1. amorphous-phase InGaZnO4, Zn atom (bonded to 4 O at 1.86 to 2.12 Å), quenched structure 1, no defects: HSE06 on r2SCAN geometries (remark: such values missed their lab check; a learned potential made the glass) quadrupole coupling C_Q of ⁶⁷Zn -27.5 MHz